DFT results

| Compound | Case | Method | Closest chromium–oxygen distance, charge state +4 [angstrom] | Closest chromium–oxygen distance, charge state +3 [angstrom] | Closest chromium–oxygen distance, charge state +2 [angstrom] | Closest chromium–oxygen distance, charge state +1 [angstrom] | Closest chromium–oxygen distance, charge state -2 [angstrom] | Closest chromium–beryllium distance, charge state -3 [angstrom] |
|---|---|---|---|---|---|---|---|---|
| bromellite (beryllium monoxide) | Cr interstitial (Cr_i) | r2SCAN | 1.82 | 1.88 | 1.90 | 1.97 | 1.87 | 1.79 |